Simulation summary

MACE-MPA-0 (machine-learned potential) predicts that a 2D form of ScSbSeTe$_{2}$ has a softest optical mode frequency at q = 0 (negative if unstable) of 49.47 1/cm.